Q: What does r²SCAN+rVV10 give for Cs2ReI6 (cesium rhenium iodide) in Fm-3m, no. 225?
A: The EFG tensor eigenvalue V_zz for Cs is 0.03 ×10²¹ V/m², the η_Q(Cs) is 0.00, the magnitude of the Cs quadrupole coupling constant is 0.0025 MHz, the highest nuclear quadrupole resonance frequency of cesium is 0.0005 MHz, the EFG tensor eigenvalue V_zz for I is 48.9 ×10²¹ V/m² and the η_Q(I) is 0.00.

Task: estimate the r²SCAN result for BaCaNi3Ge2 in Pmma.
Answer: EFG tensor eigenvalue V_zz for Ba -21.0 ×10²¹ V/m², η_Q(Ba) 0.48, magnitude of the Ba quadrupole coupling constant 120 MHz, highest nuclear quadrupole resonance frequency of barium 62.3 MHz, EFG tensor eigenvalue V_zz for Ca 2.39 ×10²¹ V/m² and η_Q(Ca) 0.94